bare tetragonal SrTiO3(001), TiO2-ended, etch step *Ti + *OH + HBr(g) → *Ti-Br + H2O(g) (HBr turning OH into H2O, with its Br going to Ti; once the site has reacted with 1 HBr), 1.21 nm² cell
functional: r²SCAN+rVV10
remark: the reference surface relaxed to a lower form
Ti-Br distance at the transition state (a bond that the reaction forms): 2.83 Å
O-H distance at the transition state (a bond that the reaction forms): 1.77 Å
Br-H distance at the transition state (a bond that the reaction breaks): 1.47 Å
O-Sr distance at the transition state (a bond that the reaction breaks, shorter of two): 3.07 Å
O-Sr distance at the transition state (a bond that the reaction breaks, longer of two): 3.28 Å
O-Ti distance at the transition state (a bond that the reaction breaks, shorter of two): 2.11 Å